Computed values

Task: estimate the harmonic transition-state theory on optB88-vdW//rev-vdW-DF2 result for the reaction Si3H8* + I* → SiH3SiH2SiH2* + HI* on Si-terminated ZrSi2(021) (axes c < a < b) (remark: the same calculation in rev-vdW-DF2 missed its lab check on barriers; the barrier may be too low, as DFT didn't follow the whole path).
Answer: log10 of the reverse reaction rate per site in s⁻¹ at unit coverages and 300 °C 5.0

Q: What does r2SCAN + T-matrix give for La_B in zinc blende BAs (charge state 0, optimized geometry with off-center La) (remark: not checked against measurements; rough, as an atom is too loosely held to be harmonic; its structure depends on the supercell's size)?
A: The phonon-scattering resonance frequency f_res is 1.3 THz.

Task: estimate the r2SCAN result for an O atom (bonded to 1 In, 1 Ga and 1 Zn; to 1 In, 1 Ga and 2 Zn without the defect; 2.42 Å from the defect) at an O vacancy holding one H (charge +1; as H on metal; the missing O was bonded to 3 In and 1 Ga; nearest metals In at 2.2 Å, Ga at 2.3 Å, In at 2.3 Å, In at 2.7 Å and Ga at 3.6 Å) in amorphous InGaZnO4 (remark: such values missed their lab check; a learned potential made the glass).
Answer: ¹⁷O quadrupole coupling C_Q (eQV_zz/h) 5.33 MHz and EFG tensor asymmetry 0.53

Task: estimate the r2SCAN+rVV10 result for a Si atom (in Cl2HSi; bonded to H and 2 Cl, and to O of the surface) of the adsorbed product of the step O-H* + SiHCl3 → O-SiHCl2* + HCl on hydroxyl-terminated α-Al₂O₃(0001) at a bridging OH coverage of 15.3 nm⁻² (0.73 nm⁻² coverage) (remark: the product may have lower forms).
Answer: internuclear distance of the silicon-hydrogen bond 1.46 Å, internuclear distance of the silicon-chlorine bond 2.09 Å, bond length between adsorbate Si and surface O 1.60 Å and z − z(top heavy atom of the adsorbate-free surface) 1.7 Å

Task: estimate the DD-PBE0 result for substitutional F on the O site in amorphous In-Ga-O (In:Ga = 2:1) (in place of an O atom that was bonded to Ga at 1.87 and 1.89 Å and In at 2.41 and 2.47 Å, Fermi level at the bottom of the conduction band, with 1/2 F₂ and 1/2 O₂ as references) (remark: a learned potential made the glass; not checked against measurements; one site in one model).
Answer: charged-state formation energy (q = +1) 0.05 eV and charged-state formation energy (q = -1) 0.29 eV

Q: What does PBEsol on r2SCAN geometries give for a single Ru impurity atom in a borosilicate glass of composition four B to 15 Si (charge 0 e, most stable site in each amorphous cell, cell-averaged) (remark: not checked against measurements; the glass is a bond-switching model)?
A: The dissolution energy relative to bulk Ru is 5.80 eV and the solution energy relative to an isolated Ru atom is -1.96 eV.

Task: estimate the LDA result for Sr-doped polar orthorhombic Hf₀.₅Zr₀.₅O₂ (Pca2₁) with Sr on 3.12% of cation sites and charge-compensating vacancies on 1.56% of O sites (one Zr₁₆Hf₁₅SrO₆₃ quasi-random supercell as a single-domain (001) film, equibiaxial strain of +1%, Voigt axes set with 1 on the long axis and 3 on the polarization vector counted from the fluorite structure) (remark: not checked against measurements).
Answer: stiffness matrix element C11 359 GPa, stiffness matrix element C22 374 GPa, stiffness matrix element C33 355 GPa, stiffness matrix element C23 121 GPa, stiffness matrix element C13 116 GPa and stiffness matrix element C12 136 GPa

Task: estimate the HSE06 result for Si on Hf's site in monoclinic HfO2 (space group P21/c) (charge +1, spin 1/2, about C1 symmetry, nucleus: Hf with 7 O at 2.05 to 2.23 Å, 2.19 Å from the atom with the most spin).
Answer: site spin magnetisation (Voronoi-cell integration) -0.005 electrons and d-projected spin magnetization within the atom's PAW sphere -0.005 electrons

Q: What does r2SCAN+rVV10 give for RuO4 adsorbed on a full inhibitor layer of acetic acid (bound by AcOH + OH* → C2H3O2* + H2O; 3.4 per nm²), less one molecule per cell, on amorphous SiO₂ with 4.1 OH per 100 Å² of surface (1.45 nm² periodic slab model) (remark: one patch of a glass that a learned potential made; the slab has a lower form)?
A: The shortest adsorbate–surface Ru–O distance (Ru of the adsorbate, O of the surface) is 2.97 Å, the z(Ru, precursor) − z(top heavy atom, undisturbed layer) is -1.4 Å and the Bader net charge of the adsorbate is -0.03 e.

Task: estimate the ωB97M-V//ωB97X-D3(BJ) result for dissociative ionization of gaseous WH₆ by electron impact to give rearranged WH₅⁺, neutral H and 2 outgoing electrons (remark: not checked against measurements).
Answer: thermodynamic energy threshold E_thr at 0 K 11.20 eV

Task: estimate the harmonic transition-state theory on rev-vdW-DF2 result for OH* → H* + O* on Si-terminated Mo₅Si₃(110) (remark: this method missed its lab check on barriers).
Answer: log10 of the forward rate constant in s⁻¹ at 200 °C 4.3, log10 of the forward rate constant in s⁻¹ at 300 °C 5.8, log10 of the forward rate constant in s⁻¹ at 400 °C 6.8 and log10 of the reverse reaction rate per site in s⁻¹ at unit coverages and 300 °C -1.1

Q: What does HISS + one-dimensional multiphonon theory with HSE06 coupling give for Co on Hf's site in HfZrO4 (space group Pc) (net spin 4 μB at charge -1 and 3 μB at charge -2) (remark: the host also self-traps holes; from an extrapolated curve; other routes probably dominate; depends on where the coupling is taken; such values missed their lab check badly, and real capture can be far faster)?
A: The hole capture cross section by direct multiphonon emission at 300 K for the defect in charge state -2 is 5.3e-16 cm².

Q: What does rev-vdW-DF2 give for AlH(Me-amd) adsorbed on Al/Ir-terminated IrAl(110) (Me-amd: N,N'-dimethylacetamidinate) (remark: a bond is so stretched that an adsorbate may be little more than its pieces)?
A: The C–C bond length in the adsorbate is 1.49 Å.

Task: estimate the PBEsol + Boltzmann transport with a constant mean free path result for C15 HfNi2 (space group Fd-3m) (r2SCAN structure) (remark: not checked against measurements).
Answer: transverse orbital magnetoresistance Δρ/ρ at Bλ = 100 T nm (averaged over three axes) 1.6 %, transverse orbital magnetoresistance Δρ/ρ at Bλ = 1000 T nm (averaged over three axes) 49 %, orbital contribution to the longitudinal magnetoresistance at Bλ = 100 T nm, averaged over x, y and z 0.48 % and orbital contribution to the longitudinal magnetoresistance at Bλ = 1000 T nm, averaged over x, y and z 6.4 %

Q: What does r2SCAN-D4//ωB97X-D3(BJ) give for the metathesis reaction GaF₃ + BH₃ → GaHF₂ + BH₂F in the gas phase (remark: not checked against measurements)?
A: The singlet TS enthalpy at 298 K with respect to the isolated reactants (step 2 of 2) is -107.5 kJ/mol.

Task: estimate the r2SCAN result for an O atom (bonded to 2 In and 1 Ga at 1.82 to 2.15 Å) (the lower in coupling of 2 such) in amorphous In-Ga-O with In:Ga = 1:2 (melt-quench model no. 2, without defects) (remark: such values missed their lab check; a learned potential made the glass).
Answer: ¹⁷O quadrupole coupling C_Q (eQV_zz/h) 4.06 MHz and EFG tensor asymmetry 0.71